With ωB97M-V//ωB97X-D3(BJ), we obtain for gaseous AsF5 (name: arsenic pentafluoride) an energy change on geometry relaxation after vertical ionization of the neutral (cation breaks into loosely associated fragments) of -1.71 eV and a ΔE for anion relaxation from the neutral equilibrium structure of -1.97 eV.